Simulation summary

Formula	Space group	System	Functional	Remark	Result	lab value
SnGeO2	P4/nmm	+1.6% biaxial strain in the (001) plane	r2SCAN+rVV10	-	volume 15.7 Å³/atom	-
InGaAlAs<sub>3</sub>	Imm2	-	PET-OMAD-S (machine-learned potential)	-	energy of formation -0.30 eV/atom	-
InGaB2N4	P3m1	-	GGA-PBEsol	-	energy of formation -0.25 eV/atom	-
MnFe<sub>2</sub>	Fmmm	-3% biaxial strain parallel to (001)	GGA-PBEsol	-	longest distance from Mn to its first shell of neighbours 2.422 Å; strain normal to the (001) plane 2.065 %	-
Pb<sub>4</sub>HgSnS<sub>6</sub>	P-3m1	-	GGA-PBE	-	density 7.223 g/cm³; mean distance to the nearest neighbour 2.931 Å; lattice constant a 4.183 Å; lattice constant c 20.33 Å; mean distance from the S site to its 6 nearest neighbours 2.951 Å	-
AgCu4	C2/m	-	GGA-PBEsol	-	computed band gap 0.00 eV	-
MnAg<sub>3</sub>	Cmmm	-	PW91	not the ground state	density of states within about 0.2 eV of the Fermi level 0.470 states/eV per atom; mean Fermi velocity 5.339 10⁵ m/s; spin polarisation near the Fermi level -39.09 %; largest spin moment on one atom 3.821 μB	-
CuAu-ordered Ga2AsSb	P-4m2	-	GGA-PBE	-	bulk modulus 53 GPa	-
RbH<sub>8</sub>AlN<sub>4</sub>	P4/n	-	GGA-PBE	doubtful: it includes the strain energy of another functional's geometry	energy of formation -0.63 eV/atom	-
Lu3Ni8Al	P63/mmc	-	GGA-PBE	-	volume 14.2 Å³/atom	-
NaSrTa2O6	Cmmm	-1% biaxial strain in the (001) plane	PET-OMAD-S (machine-learned potential)	-	volume 12.4 Å³/atom	-
ordered Al<sub>0.5</sub>Ga<sub>1.5</sub>O<sub>3</sub>	R3	-0.8% biaxial strain parallel to (10-10)	GFN1-xTB (tight binding)	-	volume 10.2 Å³/atom	-
In3AlAs4	P3m1	-	GGA-PBEsol	-	elastic constant C44 22.24 GPa	-
3C-gallium monophosphide	-	-	PBE0	-	computed smallest direct gap 3.167 eV	smallest direct gap = 2.9 eV (sphalerite)
Zn5Se4Te	I-4m2	-	PBE0	-	computed smallest direct gap 2.821 eV	-
In<sub>2</sub>GaSb<sub>3</sub>	I-4m2	-	revPBE+D3	-	bulk modulus 45 GPa	-